DFT results

* ZnO (P63mc) with Hf on 6.25% of the Zn sites (2.6×10²¹ cm⁻³), periodic array of neutral dopants, at the undoped r2SCAN lattice, no spin-orbit coupling: LAK on r2SCAN geometries (remark: the same calculation in HSE06 missed its lab check) theoretical doping-induced band gap change between the host-like band edges -0.183 eV
* C interstitial near the SiO<sub>2</sub>/4H-SiC(11-20) interface, a-SiO<sub>2</sub>, distance to interface 1 = 4.7 Å, q = +2: bonds to 2 O + 1 Si, q = -2: bonds to 1 O + 2 Si: HSE (remark: one site in one model; includes a wider rearrangement of the stack; not converged with the cell's size; this method missed its lab check) effective correlation energy U_eff at charge state -1 1.00 eV
* reaction Ti(CH3)2Cp2* + H* → Ti(CH3)2(Cp)* + CpH* on Al-terminated Al3Ti(110): optB88-vdW//rev-vdW-DF2 (remark: the same calculation in rev-vdW-DF2 missed its lab check; only an estimate, as no saddle converged) ΔE‡ from the separately adsorbed reactants 1.98 eV
* water interstitial (H2O or 2 OH) in amorphous In-Ga-Zn oxide of atomic ratio In:Ga:Zn = 1:3:6: HSE (remark: a learned potential made the glass; not checked against measurements, and a related check on crystals missed) standard deviation over sites beside voids of the energy as two hydroxyls less that as the whole molecule 0.36 eV
* Si0.5Ge0.5(100)-(2×1), with one F on each dimer atom, etch step (*Ge)(*GeF)(*Si)SiF + HF(g) → (*Ge)(*GeF)SiF2 + *SiH (HF breaking the Si-Si back bond), at the Si that starts bonded to F at 1.59, Si at 2.35, Ge at 2.39 and Ge at 2.47 Å, whose 2.35 Å bond breaks, 1.22 nm² cell: rev-vdW-DF2//r2SCAN+rVV10 (remark: r2SCAN+rVV10 missed its lab check on barriers; one random arrangement of the alloy) E<sub>act</sub> (adsorbed reactants → TS) 1.60 eV, barrier height relative to the separated reactants 1.08 eV, reverse activation energy 1.86 eV
* N-covered Al(110) at a coverage of 8.9 N atoms/nm², starting from the clean surface, removal of one surface atom as Al(g), A = 0.90 nm² per surface cell: r2SCAN+rVV10 (remark: not checked against measurements; a rebuilt layer, which a real surface needn't reach; an upper bound) lowest removal energy found among the sites, with any ligands supplied by the surface 4.08 eV
* wurtzite Al0.75Sc0.25N with Y on 12.5% of the cation sites, stress-free, one quasi-random Al30Sc12Y6N48 cell, uniform polarization reversal through the layered hexagonal structure: r2SCAN+rVV10 (remark: this method missed its lab check; real films switch at far lower fields) intrinsic switching field from the maximum slope of the energy path, forward 15.2 MV/cm, backward intrinsic coercive field (maximum-slope estimate from the switching path) 15.3 MV/cm
* gas-phase dissociative ionization e⁻ + InMe3(OH2) → InMe2(OH2)⁺ + CH3 + 2 e⁻: CCSD(T)//ωB97X-D3(BJ) (remark: not checked against measurements) 0 K thermochemical threshold energy 7.98 eV